Simulation summary

hexagonal HfNi6Zn in P-6m2 was studied in r²SCAN, where its bulk modulus equals 190 GPa.
monoclinic AuCu2In4 in C2/m was studied in PET-MAD-S 1.6 (machine-learned potential), where its bulk modulus equals 72 GPa.
Within MACE-MPA-0 (machine-learned potential), Pb3SnO6 in R-3 is found to have a bulk modulus of 93 GPa.
Cu2CdSnSe3Te in Cm was studied in MACE-MPA-0 (machine-learned potential), where its bulk modulus equals 46 GPa.
monoclinic TiPd2Au4 in C2/m was studied in EAM (force field), where its bulk modulus equals 157 GPa.
tetragonal PtAuCuIn in I-4m2 was studied in PBEsol, where its bulk modulus equals 171 GPa.
monoclinic CaOCl in C2/m was studied in rVV10, where its bulk modulus equals 32 GPa.
Ba2SnTe3 in P-3m1 was studied in PBEsol, where its bulk modulus equals 36 GPa.
Within r²SCAN, WO3 in P4/nmm is found to have a bulk modulus of 176 GPa. Measurements on WO3 (P21/c) find a bulk modulus of 27 GPa.
Within PBEsol, ZrSiGe in Pm is found to have a bulk modulus of 126 GPa.
Within PET-MAD-S 1.6 (machine-learned potential), tetragonal Hf2Ti3CN4 in I4mm is found to have a bulk modulus of 235 GPa.
Within PBEsol, tetragonal ZrRh5Al4 in P4/mmm is found to have a bulk modulus of 205 GPa.
Within PET-OMAD-S (machine-learned potential), TiAuZnGa in P-1 is found to have a bulk modulus of 123 GPa.
monoclinic Mo3SiGe5 in C2 was studied in MACE-MPA-0 (machine-learned potential), where its bulk modulus equals 186 GPa.
Within PET-MAD-S 1.6 (machine-learned potential), orthorhombic CaAuZn2 in Cmcm is found to have a bulk modulus of 65 GPa.
Within PBEsol, tetragonal PdAuSb4 in P4/mmm is found to have a bulk modulus of 92 GPa.
Ba2MgCd in P4/mmm was studied in PBEsol, where its bulk modulus equals 20 GPa.
Within PBEsol, tetragonal Ti5TaCo4 in P4/mmm is found to have a bulk modulus of 177 GPa.
Within PET-MAD-S 1.6 (machine-learned potential), monoclinic Si8GeCSn6 in Cm is found to have a bulk modulus of 68 GPa.
MnP-type palladium monosilicide was studied in r²SCAN, where its bulk modulus equals 163 GPa.
monoclinic Nb2CoSi2 in C2/m was studied in MACE-MPA-0 (machine-learned potential), where its bulk modulus equals 232 GPa.
Within r²SCAN, monoclinic Ni2Pd2Au3In2 in Cm is found to have a bulk modulus of 154 GPa.
Within SevenNet-0 (machine-learned potential), monoclinic Ca3Mg2NbO6 in C2 is found to have a bulk modulus of 119 GPa.
Within PET-OMAD-S+D3(BJ) (machine-learned potential), monoclinic HfSnS4 in C2/c is found to have a bulk modulus of 43 GPa.
Within PET-MAD-S 1.6 (machine-learned potential), rhombohedral Sc4RhPt2Zn in R-3m is found to have a bulk modulus of 123 GPa.
tetragonal copper gallium diselenide in I-42m was studied in PBEsol, where its bulk modulus equals 28 GPa. As measured, CuGaSe2 (chalcopyrite, I-42d) has a bulk modulus of 71 GPa.
Within PET-OMat-S (machine-learned potential), cubic Zr4OsRu3Fe4Sn4 in P-43m is found to have a bulk modulus of 169 GPa.
Within EAM (force field), orthorhombic Ni3Al2 in Fdd2 is found to have a bulk modulus of 170 GPa.
Within PET-OMat-S (machine-learned potential), orthorhombic FeOsIn6 in Pmn21 is found to have a bulk modulus of 76 GPa.
Within PBEsol, Ti4PdS8 in I-4m2 is found to have a bulk modulus of 78 GPa.
Within r²SCAN, cubic CuCdBi in F-43m is found to have a bulk modulus of 68 GPa.
trigonal GaB5P6 in P3m1 was studied in PBEsol, where its bulk modulus equals 142 GPa.